Within PBEsol, Ni8LaSrB2 (P6/mmm) is found to have a modulus of elasticity in shear of 76 GPa and an E-modulus of 195 GPa. Within HSE06, 4H-carborundum (P6_3mc) is found to have a calculated direct gap Eg^dir of 4.38 eV, a density of 3.24 g/cm3 and a decomposition energy (negative if stable) of -276 meV per atom. In experiments on SiC (P63mc), the density is 3.21 g/cm³ (4-layer polytype, ceramic, sintered, mixed 4H/6H, powder with 0.6 wt% O). In experiments on SiC (3C, F-43m), the smallest direct gap is 6.0 eV (298 K).